{"formula": "Ta4WC2N3", "sg": "#8", "case": "neutral tantalum vacancy (V_Ta) (next to 3 C and 3 N), 30 atoms/cell", "xc": "optPBE-vdW", "DOS within ~0.4 eV of EF [states/eV per atom]": 0.313}
{"formula": "TaPt3Se6Te2", "sg": "P3m1", "xc": "rVV10", "DOS within ~0.4 eV of EF [states/eV per atom]": 0.452}
{"formula": "Ba8RhPtAg2", "sg": "#10", "case": "neutral native rhodium interstitial (Rh_i), 24 atoms/cell", "xc": "vdW-DF-C09", "DOS within ~0.4 eV of EF [states/eV per atom]": 0.536}
{"formula": "Au7Zn", "sg": "Fm-3m", "case": "In substituting for Zn, 1 in 4", "xc": "LDA", "DOS within ~0.4 eV of EF [states/eV per atom]": 0.324}